Computed values

We ran r2SCAN on Sn substituting for Ti at the (113) twin boundary in C54 TiSi2 (2.79 solute atoms per nm², with a the shortest axis and c the longest) and found that its d_min(Sn-Si) is 2.72 Å, its d_min(Sn-Ti) is 2.80 Å, its Q_Bader of solute Sn is 0.13 e and its change in grain boundary normal expansion with respect to the clean boundary is 0.21 Å.